Calculated properties

| Compound | Space group | System | Functional | Remark | Calculated largest energy gap near the Fermi level [eV] | Calculated HOMO-LUMO gap [eV] |
|---|---|---|---|---|---|---|
| Cd1 Mg2 Te5 Zn2 | No. 119 | Bi at the Mg position, substitution level 1/6 | DD-r²SCANH | doubtful: the cells may differ in a second way, such as a distortion that only some of them made, so their differences needn't come from the stated change | 1.074 | 1.074 |